Within r2SCAN meta-GGA, CdZnSeS (space group R3m) is found to have a density of 4.99 g/cm³, an energy above competing phases of 39 meV/atom and a cohesive energy of 2.84 eV/atom.
MoBe (space group Pm3̄m) was studied in r2SCAN meta-GGA, where its density equals 7.32 g/cm³, its energy above competing phases equals 485 meV/atom, its cohesive energy equals 4.48 eV/atom and its states at Fermi level equals 0.82 per eV per atom.
BiPdSbO₆ (space group P312) was studied in r2SCAN meta-GGA, where its density equals 7.45 g/cm³, its energy above competing phases equals -3 meV/atom and its cohesive energy equals 4.02 eV/atom.
Within r2SCAN meta-GGA, Ag₅Ga (space group C2/m) is found to have a density of 9.88 g/cm³, an energy above competing phases of 15 meV/atom, a cohesive energy of 2.86 eV/atom and a states at Fermi level of 0.28 per eV per atom.
Within r2SCAN meta-GGA, Zr₂PS (space group R3m) is found to have a density of 5.53 g/cm³, an energy above competing phases of 100 meV/atom, a cohesive energy of 6.04 eV/atom and a states at Fermi level of 0.68 per eV per atom.
Within r2SCAN+rVV10, Sn₂WO₅ (space group P2₁/c) is found to have a density of 6.36 g/cm³, an energy above competing phases of 29 meV/atom and a cohesive energy of 5.59 eV/atom.
Within r2SCAN+rVV10, Ni₂SbTe (space group P6̄m2) is found to have a density of 8.69 g/cm³, an energy above competing phases of 35 meV/atom, a cohesive energy of 3.96 eV/atom and a states at Fermi level of 0.58 per eV per atom.
Within r2SCAN meta-GGA, PZN (Pb₃ZnNb₂O₉) (space group Cm) is found to have a density of 8.25 g/cm³, an energy above competing phases of 32 meV/atom and a cohesive energy of 5.31 eV/atom.
Within r2SCAN+rVV10, chalcopyrite copper gallium ditelluride (space group I4̄2d) is found to have a density of 5.98 g/cm³, an energy above competing phases of -34 meV/atom and a cohesive energy of 3.35 eV/atom. In experiments on it, the density is 5.95 g/cm³ (chalcopyrite, 298 K) and the cohesive energy is 3.239 eV per atom (heat of atomization).
Cu₂GaS₃ (space group Cc) was studied in r2SCAN meta-GGA, where its density equals 4.46 g/cm³, its energy above competing phases equals -4 meV/atom, its cohesive energy equals 3.83 eV/atom and its states at Fermi level equals 0.50 per eV per atom.
BiCuP₂S₆ (space group R3̄) was studied in r2SCAN+rVV10, where its density equals 3.94 g/cm³, its energy above competing phases equals 17 meV/atom and its cohesive energy equals 3.58 eV/atom.
Sn₃As₂Te₂S₄ (space group R3̄m) was studied in r2SCAN+rVV10, where its density equals 5.42 g/cm³, its energy above competing phases equals 87 meV/atom and its cohesive energy equals 3.33 eV/atom.
Mg₃ZnO₄ (space group I4/mmm) was studied in r2SCAN+rVV10, where its density equals 4.51 g/cm³, its energy above competing phases equals 16 meV/atom and its cohesive energy equals 4.99 eV/atom.
CdPb2Bi2 (space group I4/mmm) was studied in r2SCAN+rVV10, where its density equals 8.74 g/cm³, its energy above competing phases equals 221 meV/atom, its cohesive energy equals 2.30 eV/atom and its states at Fermi level equals 0.36 per eV per atom.
Within r2SCAN+U+rVV10, CaCu₂O₄ (space group I4₁/a) is found to have a density of 5.08 g/cm³ and an energy above competing phases of -49 meV/atom.
Rb₄Fe₂O₅ (space group C2/c) was studied in r2SCAN+U, where its density equals 4.04 g/cm³ and its energy above competing phases equals 0 meV/atom.
Within r2SCAN meta-GGA, Zr₂B (space group R3̄m) is found to have a density of 6.28 g/cm³, an energy above competing phases of 32 meV/atom, a cohesive energy of 6.36 eV/atom and a states at Fermi level of 0.53 per eV per atom.
Ba₄OF₆ (space group P4₂/nmc) was studied in r2SCAN meta-GGA, where its density equals 4.76 g/cm³, its energy above competing phases equals 25 meV/atom and its cohesive energy equals 5.38 eV/atom.
Within r2SCAN+rVV10, Ag2HgSiSeS3 (space group Cm) is found to have a density of 5.68 g/cm³, an energy above competing phases of 35 meV/atom and a cohesive energy of 3.35 eV/atom.
Bi6NbO12 (space group R-3) was studied in DFT (PBEsol), where its density equals 9.01 g/cm³, its energy above competing phases equals 32 meV/atom and its states at Fermi level equals 0.58 per eV per atom.
Within r2SCAN meta-GGA, TmCrB₄ (space group Pbam) is found to have a density of 7.66 g/cm³, an energy above competing phases of -131 meV/atom and a states at Fermi level of 0.03 per eV per atom.
Within r2SCAN meta-GGA, CaHf₃N₄ (space group R3̄m) is found to have a density of 10.74 g/cm³, an energy above competing phases of 11 meV/atom, a cohesive energy of 6.95 eV/atom and a states at Fermi level of 0.19 per eV per atom.
Within DFT (PBEsol), HfCrSi (space group Pnma) is found to have a density of 9.71 g/cm³, an energy above competing phases of 24 meV/atom and a states at Fermi level of 0.59 per eV per atom.
Cu4HfTe4 (space group I-42m) was studied in r2SCAN meta-GGA, where its density equals 7.05 g/cm³, its energy above competing phases equals 39 meV/atom and its cohesive energy equals 3.80 eV/atom.
Within revTPSS, Sc₃Mg₂Tc (space group P3̄m1) is found to have a density of 3.90 g/cm³ and a states at Fermi level of 0.85 per eV per atom.
RhPSe (space group P213) was studied in r2SCAN+rVV10, where its density equals 7.21 g/cm³, its energy above competing phases equals 19 meV/atom and its cohesive energy equals 4.78 eV/atom. Experimentally, RhPSe (P213) has a density of 7.26 g/cm³ (pyrite type, 298 K, ordered, X-ray density).
Mg₄Se₃S (space group R3m) was studied in r2SCAN+rVV10, where its density equals 3.03 g/cm³, its energy above competing phases equals 39 meV/atom and its cohesive energy equals 3.80 eV/atom.
Within r2SCAN meta-GGA, Ca4MgAl2Si3O14 (space group P1) is found to have a density of 3.00 g/cm³, an energy above competing phases of 35 meV/atom and a cohesive energy of 6.22 eV/atom. In the lab, Ca4MgAl2Si3O14 (melilite, P-421m) shows a density of 2.95 g/cm³.
Th₂Rh₂Hg (space group P4/mbm) was studied in rev-vdW-DF2, where its density equals 12.87 g/cm³, its energy above competing phases equals -5 meV/atom and its states at Fermi level equals 0.63 per eV per atom.
SrAsBr (space group P4/nmm) was studied in r2SCAN+rVV10, where its density equals 5.07 g/cm³, its energy above competing phases equals 62 meV/atom, its cohesive energy equals 3.81 eV/atom and its states at Fermi level equals 0.21 per eV per atom.
chalcopyrite ZnSiAs2 (space group I-42d) was studied in r2SCAN meta-GGA, where its density equals 4.71 g/cm³ and its energy above competing phases equals -111 meV/atom. In the lab, it shows a density of 4.7 g/cm³ (chalcopyrite).
InIr₂O₆ (space group P2₁/m) was studied in r2SCAN meta-GGA, where its density equals 9.56 g/cm³, its energy above competing phases equals 88 meV/atom and its cohesive energy equals 4.80 eV/atom.